Relaxed structures from a DFT study of Si3Ge (P-4m2) with N on 0.521% of the Si sites (1.9×10²⁰ cm⁻³); ordered alloy, periodic array of neutral dopants, site beside 4 Si, at the undoped r2SCAN lattice

They can include metastable forms, forms that only their symmetry keeps from distorting, and reference structures, such as a clean host or a free molecule. Many lattices were held, and may come from another functional.

A doped cell (64 Ge, 1 N and 191 Si atoms, net moment 1 μB), relaxed in r2SCAN on the undoped crystal's lattice:
256
Lattice="0 15.5421 10.9852 15.5421 0 -10.9852 0 15.5421 -10.9852" pbc="T T T"
Si 13.604 13.61 -19.228
Si 13.61 15.56 -17.896
Ge 11.662 11.662 -16.477
Ge 7.768 15.547 -16.467
Ge 11.67 15.547 -16.481
Ge 11.67 19.422 -16.481
Si 11.661 9.718 -15.075
Si 11.66 13.608 -15.078
Si 7.759 17.485 -15.056
Si 11.656 17.485 -15.073
Si 11.66 21.362 -15.078
Si 7.751 13.619 -15.045
Si 13.634 13.634 -13.777
Si 13.634 21.336 -13.777
Si 9.717 9.718 -13.731
Si 13.609 9.722 -13.735
Si 5.798 13.63 -13.685
Si 9.714 13.606 -13.729
Si 5.81 17.485 -13.705
Si 9.711 17.485 -13.727
Si 13.602 17.485 -13.734
Si 9.714 21.364 -13.729
Si 13.609 25.248 -13.735
Si 13.606 7.773 -12.388
Si 9.717 11.661 -12.389
Si 13.621 11.68 -12.416
Si 9.704 15.545 -12.382
Si 13.601 15.545 -12.393
Si 9.704 19.425 -12.382
Si 13.601 19.425 -12.393
Si 13.621 23.29 -12.416
Si 5.766 15.585 -12.31
Si 5.766 19.385 -12.31
Ge 15.503 3.892 -11.016
Ge 11.662 7.775 -10.985
Ge 3.887 11.659 -10.984
Ge 7.772 11.657 -10.985
Ge 11.672 11.667 -11.002
Ge 7.757 15.547 -10.976
Ge 11.655 15.543 -10.987
Ge 7.757 19.423 -10.976
Ge 11.655 19.427 -10.987
Ge 11.672 23.303 -11.002
Ge 11.662 27.195 -10.985
Ge 3.804 15.62 -10.854
Ge 3.804 19.35 -10.854
Si 15.374 1.943 -9.679
Si 7.773 5.831 -9.577
Si 11.657 5.829 -9.583
Si 3.884 9.719 -9.583
Si 7.769 9.712 -9.584
Si 11.664 9.721 -9.589
Si 0.007 13.627 -9.583
Si 3.89 13.603 -9.583
Si 7.77 13.599 -9.58
Si 11.661 13.599 -9.585
Si 7.754 17.485 -9.574
Si 11.652 17.485 -9.583
Si 15.539 17.485 -9.582
Si 3.89 21.367 -9.583
Si 7.77 21.37 -9.58
Si 11.661 21.37 -9.585
Si 11.664 25.249 -9.589
Si 7.769 25.258 -9.584
Si 11.657 29.141 -9.583
Si 3.706 17.485 -9.246
Si 13.533 1.943 -8.262
Si 1.961 13.777 -8.253
Si 1.961 21.193 -8.253
Si 5.828 5.829 -8.235
Si 9.716 5.827 -8.233
Si 13.604 5.818 -8.243
Si 5.827 9.713 -8.237
Si 9.714 9.709 -8.242
Si 13.605 9.71 -8.241
Si 1.945 9.782 -8.237
Si 5.832 13.606 -8.232
Si 9.717 13.596 -8.242
Si 13.603 13.596 -8.24
Si 5.827 17.485 -8.198
Si 9.706 17.485 -8.237
Si 13.597 17.485 -8.238
Si 5.832 21.364 -8.232
Si 9.717 21.374 -8.242
Si 13.603 21.373 -8.24
Si 9.714 25.261 -8.242
Si 13.605 25.26 -8.241
Si 9.716 29.142 -8.233
N 2.453 17.485 -7.899
Si 2.09 15.892 -7.04
Si 2.09 19.078 -7.04
Si 9.715 3.883 -6.889
Si 13.61 3.868 -6.911
Si 1.945 7.813 -6.896
Si 5.827 7.771 -6.889
Si 9.711 7.766 -6.885
Si 13.603 7.762 -6.901
Si 5.828 11.659 -6.897
Si 9.711 11.651 -6.901
Si 13.603 11.653 -6.895
Si 1.945 11.774 -6.91
Si 5.86 15.54 -6.87
Si 9.723 15.539 -6.898
Si 13.606 15.54 -6.895
Si 5.86 19.43 -6.87
Si 9.723 19.431 -6.898
Si 13.606 19.43 -6.895
Si 1.945 23.196 -6.91
Si 5.828 23.311 -6.896
Si 9.711 23.318 -6.901
Si 13.603 23.317 -6.895
Si 9.711 27.204 -6.885
Si 13.603 27.208 -6.901
Ge 0.09 15.645 -5.614
Ge 0.09 19.325 -5.614
Ge 3.885 3.886 -5.485
Ge 7.768 3.881 -5.482
Ge 0.005 7.782 -5.491
Ge 3.884 7.775 -5.487
Ge 7.762 7.756 -5.475
Ge 11.662 7.765 -5.492
Ge 11.654 11.647 -5.501
Ge 0.009 11.681 -5.506
Ge 3.881 11.673 -5.5
Ge 7.771 11.651 -5.494
Ge 7.797 15.536 -5.478
Ge 11.662 15.538 -5.497
Ge 3.903 15.57 -5.498
Ge 3.903 19.4 -5.498
Ge 7.797 19.434 -5.478
Ge 11.662 19.432 -5.497
Ge 0.009 23.288 -5.506
Ge 3.881 23.296 -5.5
Ge 7.771 23.319 -5.494
Ge 11.654 23.323 -5.501
Ge 3.884 27.195 -5.487
Ge 7.762 27.214 -5.475
Si 0.046 13.667 -4.172
Si 0.046 21.303 -4.172
Si 3.879 1.943 -4.081
Si 0.004 5.833 -4.086
Si 3.88 5.828 -4.08
Si 7.751 5.809 -4.06
Si 0.007 9.732 -4.098
Si 3.882 9.724 -4.096
Si 7.771 9.71 -4.088
Si 11.661 9.709 -4.09
Si 3.883 13.615 -4.103
Si 7.775 13.59 -4.085
Si 11.65 13.59 -4.101
Si 0.004 17.485 -4.093
Si 3.917 17.485 -4.067
Si 7.782 17.485 -4.082
Si 11.652 17.485 -4.1
Si 3.883 21.355 -4.103
Si 7.775 21.379 -4.085
Si 11.65 21.38 -4.101
Si 0.007 25.237 -4.098
Si 3.882 25.245 -4.096
Si 7.771 25.26 -4.088
Si 3.88 29.142 -4.08
Si 1.944 13.613 -2.763
Si 5.825 13.606 -2.752
Si 13.59 13.586 -2.761
Si 1.952 17.485 -2.751
Si 13.59 17.485 -2.76
Si 1.944 21.357 -2.763
Si 5.825 21.364 -2.752
Si 13.59 21.383 -2.761
Si 1.937 1.943 -2.736
Si 1.944 5.822 -2.731
Si 5.798 5.798 -2.7
Si 1.944 9.718 -2.748
Si 5.826 9.715 -2.749
Si 9.717 9.71 -2.746
Si 9.715 13.591 -2.746
Si 5.848 17.485 -2.724
Si 9.72 17.485 -2.741
Si 9.715 21.379 -2.746
Si 1.944 25.252 -2.748
Si 5.826 25.255 -2.749
Si 1.944 29.148 -2.731
Si 1.933 3.875 -1.379
Si 1.945 7.773 -1.401
Si 5.826 7.769 -1.401
Si 9.717 7.766 -1.403
Si 1.942 11.666 -1.414
Si 5.825 11.659 -1.406
Si 9.718 11.652 -1.4
Si 13.606 11.654 -1.403
Si 1.943 15.545 -1.405
Si 5.829 15.538 -1.393
Si 9.704 15.536 -1.406
Si 13.567 15.535 -1.43
Si 1.943 19.425 -1.405
Si 5.829 19.432 -1.393
Si 9.704 19.434 -1.406
Si 13.567 19.435 -1.43
Si 1.942 23.304 -1.414
Si 5.825 23.311 -1.406
Si 9.718 23.318 -1.4
Si 1.945 27.197 -1.401
Si 5.826 27.2 -1.401
Ge 0.007 7.756 0.007
Ge 3.887 7.769 0.001
Ge 7.772 7.771 0
Ge 0.006 11.654 -0.003
Ge 3.882 11.657 -0.003
Ge 7.77 11.658 -0.002
Ge 0.001 15.541 0
Ge 3.881 15.54 0.004
Ge 7.768 15.538 0.007
Ge 11.641 15.537 -0.006
Ge 15.503 15.535 -0.031
Ge 0.001 19.429 0
Ge 3.881 19.43 0.004
Ge 7.768 19.432 0.007
Ge 11.641 19.432 -0.006
Ge 0.006 23.316 -0.003
Ge 3.882 23.313 -0.003
Ge 7.77 23.311 -0.002
Ge 0.007 27.213 0.007
Si 0.007 5.8 1.402
Si 0.005 9.703 1.4
Si 3.884 9.709 1.402
Si 0.004 13.595 1.402
Si 3.885 13.595 1.405
Si 7.773 13.597 1.409
Si 3.875 17.485 1.405
Si 7.749 17.485 1.404
Si 11.604 17.485 1.385
Si 0.004 21.375 1.402
Si 3.885 21.374 1.405
Si 0.005 25.267 1.4
Si 1.945 9.646 2.748
Si 5.827 9.714 2.748
Si 1.944 13.575 2.75
Si 9.682 17.485 2.748
Si 1.944 21.394 2.75
Si 5.828 13.598 2.751
Si 1.936 17.485 2.751
Si 5.813 17.485 2.751
Si 1.945 11.614 4.089
Si 5.827 11.657 4.096
Si 1.946 15.53 4.092
Si 5.827 15.542 4.095
Si 9.715 15.545 4.096
Si 1.946 19.439 4.092
Si 5.827 19.428 4.095
Ge 0.005 11.646 5.495
Ge 0.004 15.537 5.495
Ge 3.885 15.541 5.5
Ge 0.004 19.432 5.495
Si 0.004 13.595 6.9
Si 0 17.485 6.895
Si 1.933 15.553 9.606

A doped cell (64 Ge, 1 N and 191 Si atoms), relaxed in r2SCAN on the undoped crystal's lattice:
256
Lattice="0 15.5421 10.9852 15.5421 0 -10.9852 0 15.5421 -10.9852" pbc="T T T"
Si 13.603 13.603 -19.224
Si 13.704 17.485 -19.213
Si 13.602 15.547 -17.88
Ge 11.656 11.658 -16.478
Ge 11.658 15.544 -16.478
Ge 11.658 19.425 -16.478
Si 11.658 9.714 -15.074
Si 7.757 13.611 -15.058
Si 11.657 13.603 -15.076
Si 7.764 17.485 -15.066
Si 11.651 17.485 -15.073
Si 15.54 17.485 -15.082
Si 11.657 21.367 -15.076
Si 13.619 13.621 -13.761
Si 13.619 21.349 -13.761
Si 13.621 5.809 -13.702
Si 9.714 9.714 -13.732
Si 13.603 9.717 -13.734
Si 5.807 13.619 -13.702
Si 9.71 13.603 -13.729
Si 5.816 17.485 -13.718
Si 9.708 17.485 -13.727
Si 13.598 17.485 -13.735
Si 9.71 21.367 -13.729
Si 13.603 25.252 -13.734
Si 13.603 7.771 -12.387
Si 9.714 11.658 -12.389
Si 13.611 11.671 -12.405
Si 9.705 15.544 -12.383
Si 13.598 15.544 -12.391
Si 9.705 19.426 -12.383
Si 13.598 19.426 -12.391
Si 13.611 23.299 -12.405
Si 13.638 3.856 -12.338
Si 5.79 15.572 -12.338
Si 5.79 19.398 -12.338
Ge 11.67 3.881 -10.977
Ge 11.658 7.772 -10.986
Ge 3.883 11.658 -10.985
Ge 7.77 11.656 -10.986
Ge 11.664 11.663 -10.995
Ge 7.758 15.546 -10.977
Ge 11.652 15.544 -10.986
Ge 7.758 19.423 -10.977
Ge 11.652 19.426 -10.986
Ge 11.664 23.307 -10.995
Ge 0.058 15.592 -10.907
Ge 3.827 15.592 -10.907
Ge 3.827 19.378 -10.907
Si 11.726 1.943 -9.575
Si 7.771 5.827 -9.584
Si 11.659 5.829 -9.58
Si 3.883 9.715 -9.585
Si 7.768 9.71 -9.586
Si 11.66 9.717 -9.586
Si 0.005 13.602 -9.584
Si 3.881 13.602 -9.584
Si 7.769 13.599 -9.58
Si 11.657 13.6 -9.584
Si 7.701 17.485 -9.575
Si 11.633 17.485 -9.58
Si 15.537 17.485 -9.583
Si 3.881 21.368 -9.584
Si 7.769 21.371 -9.58
Si 11.657 21.369 -9.584
Si 7.768 25.259 -9.586
Si 11.66 25.253 -9.586
Si 11.659 29.141 -9.58
Si 0.264 17.485 -9.39
Si 3.622 17.485 -9.39
Si 9.753 1.943 -8.239
Si 5.828 5.828 -8.239
Si 9.714 5.827 -8.238
Si 13.603 5.825 -8.239
Si 5.827 9.714 -8.24
Si 9.714 9.714 -8.239
Si 13.601 9.714 -8.24
Si 1.943 9.753 -8.239
Si 5.825 13.603 -8.239
Si 9.714 13.601 -8.238
Si 13.6 13.6 -8.239
Si 1.943 13.704 -8.25
N 1.943 17.485 -8.239
Si 5.723 17.485 -8.228
Si 9.674 17.485 -8.239
Si 13.588 17.485 -8.24
Si 1.943 21.266 -8.25
Si 5.825 21.367 -8.239
Si 9.714 21.369 -8.238
Si 13.6 21.37 -8.239
Si 9.714 25.256 -8.239
Si 13.601 25.256 -8.24
Si 1.943 15.806 -7.088
Si 1.943 19.164 -7.088
Si 9.715 3.883 -6.893
Si 13.602 3.881 -6.894
Si 5.827 7.771 -6.894
Si 9.71 7.768 -6.892
Si 13.599 7.769 -6.897
Si 1.943 11.726 -6.903
Si 5.829 11.659 -6.897
Si 9.717 11.66 -6.892
Si 13.6 11.657 -6.894
Si 5.826 15.547 -6.894
Si 9.712 15.544 -6.893
Si 13.598 15.543 -6.895
Si 5.826 19.423 -6.894
Si 9.712 19.425 -6.893
Si 13.598 19.427 -6.895
Si 1.943 23.243 -6.903
Si 5.829 23.311 -6.897
Si 9.717 23.31 -6.892
Si 13.6 23.313 -6.894
Si 9.71 27.202 -6.892
Si 13.599 27.201 -6.897
Ge 0.05 15.6 -5.57
Ge 3.836 15.6 -5.57
Ge 0.05 19.369 -5.57
Ge 3.836 19.369 -5.57
Ge 7.769 0.003 -5.488
Ge 3.885 3.887 -5.491
Ge 7.769 3.883 -5.488
Ge 0.002 7.776 -5.492
Ge 3.884 7.776 -5.492
Ge 7.765 7.763 -5.483
Ge 11.656 7.77 -5.492
Ge 0.004 11.67 -5.501
Ge 3.881 11.67 -5.501
Ge 7.772 11.658 -5.492
Ge 11.663 11.664 -5.483
Ge 7.77 15.544 -5.492
Ge 11.659 15.545 -5.488
Ge 7.77 19.425 -5.492
Ge 11.659 19.425 -5.488
Ge 0.004 23.3 -5.501
Ge 3.881 23.3 -5.501
Ge 7.772 23.312 -5.492
Ge 11.663 23.305 -5.483
Ge 3.884 27.194 -5.492
Ge 7.765 27.206 -5.483
Si 3.882 1.943 -4.088
Si 0.002 5.83 -4.087
Si 3.883 5.83 -4.087
Si 7.757 5.817 -4.072
Si 0.002 9.723 -4.095
Si 3.884 9.723 -4.095
Si 7.77 9.714 -4.089
Si 11.658 9.714 -4.089
Si 0.03 13.638 -4.14
Si 3.856 13.638 -4.14
Si 7.771 13.603 -4.09
Si 11.671 13.611 -4.072
Si 3.888 17.485 -4.097
Si 7.776 17.485 -4.087
Si 11.664 17.485 -4.08
Si 0.03 21.332 -4.14
Si 3.856 21.332 -4.14
Si 7.771 21.367 -4.09
Si 11.671 21.359 -4.072
Si 0.002 25.247 -4.095
Si 3.884 25.247 -4.095
Si 7.77 25.256 -4.089
Si 3.883 29.14 -4.087
Si 1.943 9.719 -2.751
Si 1.943 13.611 -2.76
Si 5.809 13.621 -2.776
Si 1.943 17.485 -2.752
Si 5.809 21.349 -2.776
Si 1.943 21.359 -2.76
Si 1.943 25.25 -2.751
Si 1.943 1.943 -2.74
Si 1.943 5.83 -2.743
Si 5.807 5.809 -2.717
Si 5.825 9.717 -2.749
Si 9.714 9.714 -2.746
Si 9.717 13.603 -2.744
Si 13.621 13.619 -2.717
Si 5.83 17.485 -2.749
Si 9.719 17.485 -2.742
Si 13.611 17.485 -2.732
Si 9.717 21.367 -2.744
Si 5.825 25.252 -2.749
Si 1.943 29.14 -2.743
Si 1.943 3.888 -1.396
Si 1.943 7.776 -1.405
Si 5.825 7.771 -1.402
Si 9.714 7.769 -1.403
Si 1.943 11.664 -1.412
Si 5.817 11.671 -1.42
Si 9.714 11.658 -1.403
Si 13.603 11.657 -1.402
Si 1.943 15.546 -1.405
Si 5.83 15.544 -1.406
Si 9.723 15.544 -1.397
Si 13.638 15.572 -1.353
Si 1.943 19.424 -1.405
Si 5.83 19.426 -1.406
Si 9.723 19.426 -1.397
Si 1.943 23.306 -1.412
Si 5.817 23.299 -1.42
Si 9.714 23.312 -1.403
Si 1.943 27.193 -1.405
Si 5.825 27.199 -1.402
Ge 0.002 7.77 0
Ge 3.883 7.77 0
Ge 7.77 7.772 0
Ge 0.003 11.658 -0.005
Ge 3.883 11.659 -0.005
Ge 7.763 11.663 -0.01
Ge 11.658 11.656 0
Ge -0.001 15.542 -0.001
Ge 3.887 15.542 -0.001
Ge 7.776 15.544 0
Ge 11.67 15.546 0.008
Ge -0.001 19.427 -0.001
Ge 3.887 19.427 -0.001
Ge 7.776 19.426 0
Ge 0.003 23.311 -0.005
Ge 3.883 23.311 -0.005
Ge 7.763 23.307 -0.01
Ge 0.002 27.2 0
Ge 0.058 3.836 0.078
Si 0.005 5.826 1.402
Si 0.002 9.712 1.401
Si 3.883 9.712 1.401
Si 0.001 13.598 1.402
Si 3.885 13.598 1.402
Si 7.771 13.6 1.401
Si 3.891 17.485 1.402
Si 7.794 17.485 1.405
Si 0.001 21.371 1.402
Si 3.885 21.371 1.402
Si 0.002 25.257 1.401
Si 1.943 9.674 2.746
Si 5.827 9.714 2.745
Si 1.943 13.588 2.747
Si 5.828 13.6 2.746
Si 9.714 13.601 2.747
Si 1.943 17.485 2.746
Si 5.84 17.485 2.746
Si 1.943 21.382 2.747
Si 1.943 11.633 4.088
Si 5.827 11.657 4.091
Si 1.943 15.537 4.09
Si 5.829 15.543 4.091
Si 9.715 15.544 4.092
Si 1.943 19.433 4.09
Si 5.829 19.427 4.091
Si 1.943 23.336 4.088
Ge 0.002 11.652 5.493
Ge 0 15.541 5.494
Ge 3.885 15.541 5.494
Ge 0 19.429 5.494
Si 0.002 13.598 6.898
Si 0.004 17.485 6.897
Si 1.943 15.54 9.589
